[HSE06 hybrid DFT] CaPtGa [Pnma, no. 62], structure optimized with r2SCAN, axes chosen so that c > a > b: specific Sharvin conductance, (001) plane = 0.380 ×10¹⁵ S/m², specific Sharvin conductance, (100) plane = 0.501 ×10¹⁵ S/m², specific Sharvin conductance, (010) plane = 0.620 ×10¹⁵ S/m², specific Sharvin conductance, (110) plane = 0.620 ×10¹⁵ S/m², specific Sharvin conductance, (101) plane = 0.466 ×10¹⁵ S/m², specific Sharvin conductance, (011) plane = 0.565 ×10¹⁵ S/m²
[CCSD(T)//ωB97X-D3(BJ)] dissociative electron ionisation of an isolated CFBrI molecule into CFBr⁺, atomic iodine and 2 outgoing electrons (remark: not checked against measurements): thermochemical threshold at 0 K = 11.08 eV
[collision-limit rate theory on ωB97M-V//ωB97X-D3(BJ)] the gas-phase ligand exchange ZrF4 + AlH3 → ZrHF3 + AlH2F (remark: not checked against measurements; no saddle was found, and the real rate may be far lower; the pair may be trapped as a complex): upper limit to log₁₀ k at 100 °C (high-pressure limit, k in cm³ molecule⁻¹ s⁻¹) = -12.4, upper limit to log₁₀ k at 200 °C (high-pressure limit, k in cm³ molecule⁻¹ s⁻¹) = -11.4, upper limit to log₁₀ k at 300 °C (high-pressure limit, k in cm³ molecule⁻¹ s⁻¹) = -10.8, upper limit to log₁₀ k at 400 °C (high-pressure limit, k in cm³ molecule⁻¹ s⁻¹) = -10.4
[LAK on r2SCAN geometries] amorphous mixed oxide of indium, gallium and zinc in the atomic proportions 1:4:1, O atom (bonded to 3 Ga; 3.17 Å from the defect) at interstitial H (charge +1; as a hydroxyl; nearest metals In at 2.4 Å, Ga at 2.5 Å, Ga at 2.6 Å, Ga at 2.8 Å and Ga at 3.0 Å) (remark: such values missed their lab check; a learned potential made the glass): C_Q (e²qQ/h) of ¹⁷O = 5.51 MHz
[r2SCAN with HSE06 band edges] B4C [Cm], interstitial Cl, with the pure elements as reservoirs (remark: a lower state may be missing; not checked against measurements): defect formation energy at mid-gap = 7.26 eV, defect charge state q (E_F at midgap) = 1 e
[B3LYP-D4/C-PCM with no outer waters] aqueous CHN4⁻, singlet; ligand, in any protonation state: tetrazolate: highest vibrational wavenumber in the harmonic approximation = 3254 cm-1
[harmonic transition-state theory on rev-vdW-DF2] the reaction CN* → C* + N* on Si-terminated hexagonal MoSi2(10-11) (remark: this method missed its lab check on barriers; a much lower path may exist): log10 of the reverse rate coefficient in s⁻¹ per surface site at 300 °C, for unit coverages of the reacting species = -4.3
[binary-encounter-Bethe (BEB) theory on Hartree-Fock orbitals with an ωB97M-V threshold] gaseous RuI, name: ruthenium monoiodide (remark: not checked against measurements; Hartree-Fock's electronic state may differ from DFT's): total electron-impact ionization cross section at 50 eV = 11.7 Å², total electron-impact ionization cross section at 70 eV = 11.6 Å², total electron-impact ionization cross section at 100 eV = 10.8 Å², total electron-impact ionization cross section at 200 eV = 8.14 Å², total electron-impact ionization cross section at 500 eV = 4.66 Å², total electron-impact ionization cross section at 1000 eV = 2.80 Å²
[transition-state theory on rev-vdW-DF2//r2SCAN+rVV10] a-SiO2 slab with 4.1 surface OH per nm², reaction O-H* + Ru(PhEt)(Et-chd) → O-Ru(Et-chd)(PhEt·H)* (Ru(PhEt)(Et-chd) = (1-ethyl-1,4-cyclohexadiene)(ethylbenzene)ruthenium), cell footprint 1.45 nm², gas pressure set to 10 Pa (remark: this method missed its lab check on sticking probabilities; a lower path may exist; an approximate top, which may be no true saddle; one patch of a glass that a learned potential made; the adsorbed and transition states count from slightly different forms of the surface; the product can fall back, so it assumes a further step that takes 1 s; the slab has a lower form; with estimated vibrations): lg(r_net / s⁻¹) per site, competing pathways excluded, T = 150 °C = -7.2, lg(r_net / s⁻¹) per site, competing pathways excluded, T = 250 °C = -8.8, lg(r_net / s⁻¹) per site, competing pathways excluded, T = 350 °C = -9.9, lg(r_net / s⁻¹) per site, competing pathways excluded, T = 450 °C = -10.6
[r2SCAN ΔSCF on r2SCAN+rVV10 geometries] bare monoclinic-phase ZrO2 (-111) substrate, surface Zr atom (bonded to 7 O, and to Cl of the adsorbate; 1.4 Å below the adsorbate-free surface's top heavy atom) beside the adsorbed product of the step HfCl3* → HfCl2* + Cl* (earlier: HfCl4 dissociates at its bond to Cl), adsorbed at an areal density of 0.75/nm² (remark: its lab check passed, but had no case like this; the product may have lower forms; less sure for a transition metal in a compound): Zr 3d5/2 CLS relative to the substrate component = -0.01 eV, Zr 3d5/2 XPS shift due to initial-state effects, measured from the substrate's own peak = -0.06 eV, Zr 3d5/2 final-state shift vs. the substrate line = 0.05 eV
[rev-vdW-DF2] reaction Ti(N(CH3)2)(NH2)(Cp)* → Ti(NH2)(Cp)* + N(CH3)2* on N/Ti-terminated TiN(100) (remark: this method puts whole depositions too far uphill): reaction energy with each species adsorbed separately = 1.01 eV
[HSE06 hybrid DFT] AlN, Al-site B (B(Al)), charge +1, spin 1/2, about Cs symmetry, nucleus: N with 1 B at 1.53 Å and 3 Al at 1.96 to 1.98 Å, 3.21 Å from the atom with the most spin, mean of 2 alike: ¹⁴N A-tensor eigenvalue of smallest magnitude = 0.05 MHz, ¹⁴N HFC principal value A_ii (second largest in magnitude) = 0.08 MHz, largest-magnitude principal value of the ¹⁴N hyperfine tensor = 3.00 MHz, core contribution to A_iso(¹⁴N) = -0.85 MHz
[r2SCAN meta-GGA] amorphous GaZnO_x (Ga/Zn = 1/1), Ga atom (bonded to 4 O; 3.67 Å from the defect) at an O vacancy (charge +2; the missing O was bonded to 1 Ga and 3 Zn; nearest metals Ga at 2.1 Å, Zn at 2.2 Å, Zn at 2.2 Å, Zn at 2.2 Å and Ga at 3.0 Å) (remark: such values missed their lab check; a learned potential made the glass; includes a lasting rearrangement of the glass): quadrupole interaction constant C_Q of the ⁷¹Ga nucleus = 21.6 MHz, EFG tensor asymmetry = 0.24
[ωB97M-V//ωB97X-D3(BJ)] gas-phase ion-pair formation e⁻ + CMe4 → CH2tBu⁺ (rearranged) + H⁻ + e⁻, parent molecule: neopentane (remark: not checked against measurements): thermochemical threshold at 0 K = 9.95 eV
[B2GP-PLYP-D3(BJ)//ωB97X-D3(BJ)] dissociative electron ionisation of an isolated GeOF molecule into GeF⁺, atomic oxygen and 2 outgoing electrons (remark: not checked against measurements): thermochemical threshold at 0 K = 11.30 eV
[RPBE//rev-vdW-DF2] CH2NHC on Ir(111) (remark: the same calculation in rev-vdW-DF2 missed its lab check): formation energy relative to CH4(g), NH3(g) and H2(g) = 3.29 eV
[scalar-relativistic r2SCAN] isolated Br⁰–W⁰ atom pair, pair energy minus the sum of the isolated-atom energies, lowest state found (remark: not checked against measurements): two-body interaction energy at 0.35 Å separation = 8844.3 eV, two-body interaction energy at 0.4 Å separation = 6039.9 eV, two-body interaction energy at 0.45 Å separation = 4258.9 eV, two-body interaction energy at 0.5 Å separation = 3054.9 eV, two-body interaction energy at 0.6 Å separation = 1597.3 eV, two-body interaction energy at 0.7 Å separation = 891.0 eV
[DFT (PBEsol)] C14 YOs2 [P63/mmc], r2SCAN structure: mean Fermi velocity v_F = 3.40 ×10⁵ m/s
[HSE06 hybrid DFT] monoclinic HfO2, B interstitial (B(i)) (remark: a lower state may be missing; the host's gap may be too narrow; this method missed its lab check): (3+/1+) charge transition level above the VBM = 3.88 eV, (3+/1+) charge transition level below the CBM = 1.81 eV, (1+/1-) charge transition level above the VBM = 4.87 eV, (1+/1-) charge transition level below the CBM = 0.82 eV
[DFT (PBEsol)] Nb, Al-vacancy complex (Al(Nb)–v(Nb)), most stable configuration on the diffusion path (remark: a rival form or path lies close; this method missed its lab check): P_min, lowest principal value of the elastic dipole tensor P_ij (P > 0 for expansion) = -12.9 eV, intermediate principal elastic dipole component (sign convention: positive = expansive) = -12.9 eV, largest principal value of the elastic dipole tensor (positive for lattice expansion) = -9.3 eV
[HSE06 hybrid DFT] Hf3Ni2Si3 [Cmcm, no. 63], relaxed using the r2SCAN functional, a the shortest axis and c the longest: a-axis ρ₀λ figure of merit in the constant-mean-free-path approximation = 28.2 ×10⁻¹⁶ Ω m², ρ₀λ product along b (constant mean free path approximation) = 15.6 ×10⁻¹⁶ Ω m², ρ₀λ product along c (constant mean free path approximation) = 16.3 ×10⁻¹⁶ Ω m², ratio λ/⟨σ⟩ of mean free path to direction-averaged conductivity (constant λ) = 18.6 ×10⁻¹⁶ Ω m²
[DFT (PBEsol)] LaRhSi [P2_13, no. 198], DFT-r2SCAN optimised crystal structure: ρ₀λ figure of merit in the constant-mean-free-path approximation = 38.3 ×10⁻¹⁶ Ω m²
[r2SCAN+rVV10] H-terminated Si(111) (one H per surface Si atom), etch step (*Si)3SiBr + HF(g) → (*Si)2SiBrF + *SiH (HF breaking the Si-Si back bond), A_cell = 1.15 nm² (remark: other bonds change too): μ_⊥(products adsorbed) − μ_⊥(initial surface) per cell, positive toward the vacuum = -0.09 e Å
[r2SCAN meta-GGA] Gd-doped, O-deficient tetragonal Hf0.5Zr0.5O2 (P42/nmc) with Gd on 6.25% of cation sites and compensating vacancies on 1.56% of O sites, -2% biaxial strain relative to the polar phase's (001) plane, lowest-energy orientation for this phase, one Hf15Zr15Gd2O63 SQS cell (remark: not checked against measurements; the tetragonal cell is distorted, and is tetragonal only on average): mean high-frequency relative permittivity = 4.82